{"formula": "amorphous In-Zn-O with In:Zn = 5:1", "case": "O atom (bonded to 4 In; to 3 In without the defect; 2.37 Å from the defect) at interstitial H (charge -1; as H on metal; nearest metals In at 1.9 Å, In at 1.9 Å, In at 2.3 Å, In at 3.0 Å and Zn at 3.6 Å)", "xc": "HSE06 on r2SCAN geometries", "remark": "such values missed their lab check; a learned potential made the glass; usually not the lowest form at this charge", "quadrupole coupling C_Q of ¹⁷O [MHz]": -1.85}
{"formula": "amorphous In2O3 (a-In2O3)", "case": "O atom (bonded to 4 In; 2.83 Å from the defect) at an O vacancy (charge 0; the missing O was bonded to 4 In; nearest metals In at 2.0 Å, In at 2.1 Å, In at 2.3 Å, In at 2.8 Å and In at 3.4 Å)", "xc": "DFT-r2SCAN", "remark": "such values missed their lab check; a learned potential made the glass; the structure isn't a minimum in HSE06; it may ionize in a larger cell", "quadrupole coupling C_Q of ¹⁷O [MHz]": 3.19, "field-gradient asymmetry η": 0.19}